{"formula": "gaseous LaHCl2", "case": "name: dichlorohydridolanthanum", "xc": "PBE0-D3(BJ)//ωB97X-D3(BJ)", "remark": "not checked against measurements", "vertical ionisation energy (VIE) [eV]": 9.34, "adiabatic ionisation potential (AIP) [eV]": 8.59, "VEA [eV]": 1.21, "adiabatic electron affinity (EA_a) [eV]": 1.26, "anion vertical detachment energy [eV]": 1.40}
{"formula": "gaseous ZrCl3(NEt2)", "case": "name: trichloro(diethylamido)zirconium", "xc": "B2GP-PLYP-D3(BJ)//ωB97X-D3(BJ)", "remark": "not checked against measurements", "vertical ionisation energy (VIE) [eV]": 9.09, "adiabatic ionisation potential (AIP) [eV]": 8.39, "VEA [eV]": 0.25, "adiabatic electron affinity (EA_a) [eV]": 0.94, "anion vertical detachment energy [eV]": 1.46}
{"formula": "gaseous TaCl4(SMe)", "case": "name: tetrachloro(methanethiolato)tantalum", "xc": "ωB97M-V//ωB97X-D3(BJ)", "remark": "not checked against measurements", "vertical ionisation energy (VIE) [eV]": 9.76, "adiabatic ionisation potential (AIP) [eV]": 8.77, "VEA [eV]": 2.31, "adiabatic electron affinity (EA_a) [eV]": 2.62, "anion vertical detachment energy [eV]": 2.86}
{"formula": "gaseous Ir(hfac)(C2H4)", "case": "name: (ethylene)(hexafluoroacetylacetonato)iridium", "xc": "ωB97M-V//ωB97X-D3(BJ)", "remark": "not checked against measurements", "vertical ionisation energy (VIE) [eV]": 7.77, "adiabatic ionisation potential (AIP) [eV]": 7.66, "VEA [eV]": 1.36, "adiabatic electron affinity (EA_a) [eV]": 1.93, "anion vertical detachment energy [eV]": 2.23}
{"formula": "gaseous Bi(OH)2", "case": "name: dihydroxobismuth", "xc": "B2GP-PLYP-D3(BJ)//ωB97X-D3(BJ)", "remark": "not checked against measurements", "vertical ionisation energy (VIE) [eV]": 7.82, "adiabatic ionisation potential (AIP) [eV]": 7.45, "VEA [eV]": 1.00, "adiabatic electron affinity (EA_a) [eV]": 1.30, "anion vertical detachment energy [eV]": 1.43}
{"formula": "gaseous GaMe2(AsH3)", "case": "name: (arsine)dimethylgallium", "xc": "PBE0-D3(BJ)//ωB97X-D3(BJ)", "remark": "not checked against measurements", "vertical ionisation energy (VIE) [eV]": 6.20, "adiabatic ionisation potential (AIP) [eV]": 5.26, "VEA [eV]": 0.37, "adiabatic electron affinity (EA_a) [eV]": 0.87, "anion vertical detachment energy [eV]": 1.19}
{"formula": "gaseous SbF", "case": "name: antimony monofluoride", "xc": "CCSD(T)//ωB97X-D3(BJ)", "remark": "not checked against measurements", "vertical ionisation energy (VIE) [eV]": 8.65, "adiabatic ionisation potential (AIP) [eV]": 8.60, "VEA [eV]": 1.18, "adiabatic electron affinity (EA_a) [eV]": 1.26, "anion vertical detachment energy [eV]": 1.32}
{"formula": "gaseous Co(allyl)", "case": "name: (allyl)cobalt", "xc": "r2SCAN-D4//ωB97X-D3(BJ)", "remark": "not checked against measurements", "vertical ionisation energy (VIE) [eV]": 6.65, "adiabatic ionisation potential (AIP) [eV]": 6.54, "VEA [eV]": 0.93}
{"formula": "gaseous ReO2Cl3", "case": "name: trichlorodioxorhenium", "xc": "PBE0-D3(BJ)//ωB97X-D3(BJ)", "remark": "not checked against measurements", "vertical ionisation energy (VIE) [eV]": 10.79, "adiabatic ionisation potential (AIP) [eV]": 10.28, "VEA [eV]": 3.43, "adiabatic electron affinity (EA_a) [eV]": 3.81, "anion vertical detachment energy [eV]": 4.17}
{"formula": "gaseous NbBr5", "case": "name: niobium pentabromide", "xc": "r2SCAN-D4//ωB97X-D3(BJ)", "remark": "not checked against measurements", "vertical ionisation energy (VIE) [eV]": 9.48, "adiabatic IP (cation undergoes rearrangement) [eV]": 9.07, "VEA [eV]": 2.78, "adiabatic electron affinity (EA_a) [eV]": 3.11, "anion vertical detachment energy [eV]": 3.12}
{"formula": "gaseous GeCl(NH2)", "case": "name: amidochlorogermanium", "xc": "r2SCAN-D4//ωB97X-D3(BJ)", "remark": "not checked against measurements", "vertical ionisation energy (VIE) [eV]": 9.80, "adiabatic ionisation potential (AIP) [eV]": 9.38, "VEA [eV]": 0.17, "adiabatic electron affinity (EA_a) [eV]": 0.60, "anion vertical detachment energy [eV]": 1.41}
{"formula": "gaseous Ta(NEt)H3", "case": "name: (ethylimido)trihydridotantalum", "xc": "r2SCAN-D4//ωB97X-D3(BJ)", "remark": "not checked against measurements", "vertical ionisation energy (VIE) [eV]": 9.49, "adiabatic ionisation potential (AIP) [eV]": 9.06, "VEA [eV]": 0.46, "adiabatic electron affinity (EA_a) [eV]": 0.67, "anion vertical detachment energy [eV]": 1.03}